We ran PBEsol on Mg2CdO3 [P-3m1] (remark: without LO-TO splitting) and found that its highest zone-center phonon is 579 cm⁻¹.

We ran B1WC on LaPdP [F-43m] and found that its calculated smallest direct gap is 1.842 eV.

We ran PBEsol on orthorhombic Cu2GeSe3 and found that its bulk modulus is 71 GPa.

When La2Al2O2Se3S [Pmc21] is calculated with SevenNet-0 (machine-learned potential), the shear modulus (Hill average) is 25.32 GPa, the Young's modulus (Hill average) is 67.01 GPa, the Poisson's ratio (Hill average) is 0.323, the longitudinal speed of sound in a polycrystal is 4.289 km/s, the transverse speed of sound in a polycrystal is 2.192 km/s and the elastic Debye temperature is 269.6 K.

We ran HSEsol+SOC on TiSnPtS6 [R3] (+2.4% biaxial strain in the (0001) plane) and found that its calculated band gap is 1.0 eV.

We ran SCAN0 on Tl3VSe2S2 [Fmm2] and found that its calculated band gap is 3.2 eV.

When Na2CdGeS4 [I-4] is calculated with HSE06, the bulk modulus is 34 GPa.

We ran r2SCAN on ZnSiPSb [Cc] (+1.5% (001) biaxial strain) and found that its energy relative to the unstrained cell is 3.512 meV/atom and its mean in-plane stress, positive in tension is 1.611 GPa.

We ran HISS on Pb2Cd2S3Te [Pm] and found that its calculated band gap is 1.9 eV.

When As4Se3O4 [Amm2] is calculated with HSE03, the density of states within about 0.4 eV of the Fermi level is 0.056 states/eV per atom.

We ran LDA on MoVS4 [P-6m2] (remark: doubtful: it includes the strain energy of another functional's geometry) and found that its formation energy is -1.1 eV per atom.

We ran r2SCAN on Ba2Y2LiAg3 [I4mm] (-0.5% [001] uniaxial strain) (remark: without LO-TO splitting) and found that its highest zone-center phonon is 295 cm⁻¹.